Calculated properties

When a top Ga atom (originally bonded to 5 F) carrying 1 hfac (the surface has 1 F fewer) on amorphous GaF$_{3}$ (a-GaF$_{3}$) (1.39 nm² surface cell) is calculated with r²SCAN+rVV10 (remark: one site of one small amorphous model), the Bader charge on Ga is 2.17 e, the summed ligand Bader charge is -0.63 e, the Δz of the Ga atom (positive outward) is 0.15 angstrom, the shortest gallium–surface bond length is 1.87 angstrom and the number of remaining Ga–surface bonds is 4.
We ran LAK on r²SCAN geometries on a Zn atom (bonded to 3 O; 3.81 Å from the defect) at an O vacancy (charge 0; the missing O was bonded to 1 In, 1 Ga and 1 Zn; nearest metals Ga at 1.4 Å, In at 1.8 Å, Zn at 2.5 Å, In at 3.5 Å and In at 3.5 Å) in amorphous In-Ga-Zn oxide (In:Ga:Zn = 1:1:4) (remark: such values missed their lab check; a learned potential made the glass) and found that its ⁶⁷Zn NQCC (C_Q) is 54.8 MHz.
We ran r²SCAN on Ti_Si at the 30° Shockley partial in Si (elemental silicon) (No. 227) (Burgers vector 1/6⟨112⟩, line along ⟨110⟩, glide plane (111), core structure: glide set, with its core atoms paired along the line, one defect per 15.4 Å of line) (remark: this method missed its lab check) and found that its defect–dislocation binding energy at E$_{F}$ = E$_{V}$ + 0.14 eV, positive for attraction is 1.01 eV and its defect–dislocation binding energy at E$_{F}$ = E$_{V}$ + 0.73 eV, positive for attraction is 1.01 eV.
When a H$_{i}$ center in C (carbon) (No. 227) (μ$_{tot}$(q = +1) = 0 μB, μ$_{tot}$(q = 0) = 1 μB) is calculated with DD-r²SCAN (remark: such values missed their lab check), the photoluminescence linewidth at 0 K for recombination of a conduction-band electron with the defect in charge state +1 is 0.82 eV and the emission linewidth at 0 K for hole capture by the 0 charge state is 0.16 eV.